crystal; case; theory; remark; Ru 3d5/2 BE (vs. EF, one-point calibration to experiment) [eV]; ruthenium 3d5/2 core-electron binding energy shift (ΔCEBE) from the same level in the substrate [eV]; initial-state Ru 3d5/2 chemical shift referenced to the substrate signal [eV]; ΔBE_final(Ru 3d5/2) vs. substrate peak [eV]
clean (0001) surface of ruthenium; "surface Ru atom (bonded to 9 Ru, and to 2 C of the adsorbate; 0.1 Å above the adsorbate-free surface's top heavy atom; one of 2 alike) beside intact adsorbed ZrCp(NMe2)3, coverage 0.99 per nm²"; r2SCAN ΔSCF on r2SCAN+rVV10 geometries; "its lab check passed, but had no case like this; partly dissociated, with a bond stretched by over 18%"; 279.70; -0.30; -0.35; 0.05